| Compound | Case | Method | Remark | Thermochemical threshold Eth(0 K) [eV] |
|---|---|---|---|---|
| gas-phase ion-pair formation e⁻ + Ir(hfac)(C2H4) → Ir(C2H4)⁺ + hfac⁻ + e⁻ | hfac: hexafluoroacetylacetonato | ωB97M-V//ωB97X-D3(BJ) | not checked against measurements | 7.36 |
| gas-phase dissociative ionization e⁻ + MgCl(OtBu) → MgCl + OtBu⁺ (rearranged) + 2 e⁻ | - | r2SCAN-D4//ωB97X-D3(BJ) | not checked against measurements | 9.80 |
| V⁻ production from gas-phase VI by electron attachment with I atom loss | - | ωB97M-V//ωB97X-D3(BJ) | not checked against measurements; includes a large, rough spin-orbit shift | 2.44 |
| electron-induced heterolysis SiF₃(SH) → SiF₃⁺ + SH⁻ in the gas phase | - | CCSD(T)//ωB97X-D3(BJ) | not checked against measurements | 10.97 |
| the gas-phase dissociative electron attachment e⁻ + Mg(NEtMe)(OH) → Mg(OH) + NEtMe⁻ | - | CCSD(T)//ωB97X-D3(BJ) | not checked against measurements | 2.39 |
| gas-phase dissociative ionization e⁻ + SiMe2(tBu) → SiMe(tBu) + CH3⁺ + 2 e⁻ | - | B2GP-PLYP-D3(BJ)//ωB97X-D3(BJ) | not checked against measurements | 12.51 |
| the gas-phase dissociative ionization e⁻ + AsOF2 → AsOF⁺ + F + 2 e⁻ | - | PBE0-D3(BJ)//ωB97X-D3(BJ) | not checked against measurements | 13.72 |
| electron-induced heterolytic cleavage MnH(CO)₅ → Mn(CO)₅⁺ + H⁻ in the gas phase | - | ωB97M-V//ωB97X-D3(BJ) | not checked against measurements; far from the other functionals | 9.20 |